Calculated properties

TiAl2Si (Cmcm) (on the lattice of ZrAl2Si) was studied in AM05, where its density of states within about 0.2 eV of the Fermi level equals 0.339 states/eV per atom.

IrAu3 (Pm-3m) (on the lattice of IrPd3) was studied in MS2 (remark: doubtful), where its density of states within about 0.2 eV of the Fermi level equals 0.735 states/eV per atom.